With HSE06 hybrid DFT, we obtain for Te on O's site in monoclinic HfO2 in P21/c (on the O site with 3 Hf neighbours at a mean 2.08 Å, net spin 1 μB at charge +1 and 0 μB at charge 0) (remark: it has rearranged away from the named sites; one charge is never the lowest (negative U); such values missed their lab check) a ΔE<sub>rel</sub> at q = +1, initial geometry q = 0 of 0.98 eV, a Huang–Rhys factor on the q = +1 potential energy surface, starting from the q = 0 structure of 35, a ħω_eff, charge state q = +1, along the +1/0 configuration coordinate of 22 meV, a ΔE<sub>rel</sub> at q = 0, initial geometry q = +1 of 1.12 eV, a Huang–Rhys factor on the q = 0 potential energy surface, starting from the q = +1 structure of 40 and a ħω_eff, charge state q = 0, along the +1/0 configuration coordinate of 23 meV.
Calculations on Bi on Si's site next to a vacancy of Si in diamond cubic Si in Fd-3m (net spin 1 μB at charge 0 and 2 μB at charge -1) with HSE06 hybrid DFT (remark: the spin is unsure; may be a broken-symmetry spin state; such values missed their lab check) yield a ΔE<sub>rel</sub> at q = 0, initial geometry q = -1 of 0.11 eV, a Huang–Rhys factor on the q = 0 potential energy surface, starting from the q = -1 structure of 6.9, a ħω_eff, charge state q = 0, along the 0/-1 configuration coordinate of 15 meV, a ΔE<sub>rel</sub> at q = -1, initial geometry q = 0 of 0.10 eV, a Huang–Rhys factor on the q = -1 potential energy surface, starting from the q = 0 structure of 6.8 and a ħω_eff, charge state q = -1, along the 0/-1 configuration coordinate of 15 meV.